Computed values

Crystal  Space group  Case  Functional  Remark  ΔEf [eV]
Sc4ZrO  #2  neutral Zr_i, supercell size: 36 atoms, reference: pure elements  r2SCAN+SOC  doubtful: it includes the strain energy of another functional's geometry  2.3
MgRh2NiN  #123  neutral Vac_N, supercell size: 30 atoms, reference: pure elements  HSE06 hybrid DFT  doubtful: it includes the strain energy of another functional's geometry  0.2
Sc3InAl2N6  #8  neutral In_Al (5-fold site), supercell size: 36 atoms, reference: pure elements  HSE06 hybrid DFT  doubtful: it includes the strain energy of another functional's geometry  3.0
Ca2Pd3Au  #166  neutral Au_Pd, supercell size: 24 atoms, reference: pure elements  DFT (PBEsol)  -  -0.1
Mg2ScZn9  #12  neutral Vac_Mg, supercell size: 36 atoms, reference: pure elements  r2SCAN+D3(BJ)  -  1.5
Sr2Au3Ga  #25  neutral Vac_Au (next to 1 Au and 2 Ga), supercell size: 24 atoms, reference: pure elements  r2SCAN+SOC  doubtful: it includes the strain energy of another functional's geometry  1.5
Ga6NP5  #21  neutral Cu_i, supercell size: 24 atoms, reference: pure elements  DFT-LDA  doubtful: it includes the strain energy of another functional's geometry  1.6
In3GaSe2S2  Cm  neutral S interstitial, 24-atom cell, from the pure elements  r2SCAN+D3(BJ)  -  1.0
CrGa4  Im-3m  neutral Cr-on-Ga antisite, 25-atom cell, Ga-rich  r2SCAN meta-GGA  doubtful  2.6
Sr3IrO6  #14  neutral Vac_Sr (8-fold site), supercell size: 40 atoms, reference: pure elements  r2SCAN meta-GGA  not the ground state  7.4
WSeTe  #59  neutral Se_Te, supercell size: 24 atoms, reference: pure elements  rVV10  -  -0.7
NbRhCu4  #216  neutral Nb_Rh, supercell size: 24 atoms, reference: pure elements  SG4  doubtful: it includes the strain energy of another functional's geometry  1.3
YCuSe2  #14  neutral Vac_Cu, supercell size: 32 atoms, reference: pure elements  vdW-DF2  doubtful: it includes the strain energy of another functional's geometry  -0.1
FeRhNi2  #139  neutral Ni_Fe, supercell size: 36 atoms, reference: pure elements  MACE-MPA-0 (machine-learned potential)  -  0.2
Cs2PdAuO4  #38  neutral Vac_Pd, supercell size: 32 atoms, reference: pure elements  r2SCAN+SOC  doubtful: it includes the strain energy of another functional's geometry  3.9
K2TaSnO6  #225  neutral Vac_K, supercell size: 30 atoms, reference: pure elements  DFT (PBEsol)  -  4.9